trigonal Ni₃Co₃ZrGe₆ [P31m, trigonal] was studied in TASK, where its DOS near E_F (about ±0.4 eV) equals 0.585 states/eV per atom. Se substituting for O (site 3 of 3) in CaNb3O6 [Immm] (1 in 24) was studied in HSE06 (remark: doubtful: the cell isn't fully relaxed), where its DOS near E_F (about ±0.4 eV) equals 0.169 states/eV per atom. Within PBEsol, the Pd_Cu defect (site 3 of 3) in tetragonal SnGa₃Cu₄Sr₂ [P4̄m2, tetragonal] (12.5% Pd doping) is found to have a DOS near E_F (about ±0.4 eV) of 0.463 states/eV per atom. The V_Pd[0] defect in tetragonal AuPdZr₄ [P4/mmm, tetragonal] (simulation box of 24 atoms) was studied in PBEsol, where its DOS near E_F (about ±0.4 eV) equals 0.727 states/eV per atom. A neutral In-on-Ba antisite in BaPt4In [F-43m] (24-atom cell) was studied in r2SCAN, where its DOS near E_F (about ±0.4 eV) equals 0.440 states/eV per atom. Within r2SCAN, the Co_Zn defect in ZnTi₂N MAX phase (1/8 substitution) is found to have a DOS near E_F (about ±0.4 eV) of 0.543 states/eV per atom, a spin polarisation of the electronic states near the Fermi level of -2.27 %, a total spin moment per cell of 1.162 Bohr magnetons and a maximum spin magnetic moment on a single atom of 1.913 Bohr magnetons. Within PBEsol, the Fe_Ni defect in hexagonal Cu₂NiCo [P6̄m2, hexagonal] (1/9 substitution) is found to have a DOS near E_F (about ±0.4 eV) of 0.977 states/eV per atom, a spin polarisation of the electronic states near the Fermi level of -50.10 % and a maximum spin magnetic moment on a single atom of 2.741 Bohr magnetons. Within mBEEF, tetragonal AgRuY₂C [P4/mmm, tetragonal] is found to have a DOS near E_F (about ±0.4 eV) of 0.441 states/eV per atom.